First-principles data

With GGA-PBE, we obtain for AlBP2 (Pm) a shortest bond length from B to its first coordination sphere of 1.964 angstrom and a distance from B to its farthest first-shell neighbor of 2.214 angstrom.

With GGA-PBEsol, we obtain for Fe2CoNiB4 (#6) a shortest bond length from B to its first coordination sphere of 1.793 angstrom and a distance from B to its farthest first-shell neighbor of 1.819 angstrom.

Calculations on CoNi2B3 (#12) with r2SCAN meta-GGA yield a shortest bond length from B to its first coordination sphere of 1.776 angstrom and a distance from B to its farthest first-shell neighbor of 1.811 angstrom.

Calculations on AlBN2 (#8) with GGA-PBEsol yield a shortest bond length from B to its first coordination sphere of 1.497 angstrom and a distance from B to its farthest first-shell neighbor of 1.509 angstrom.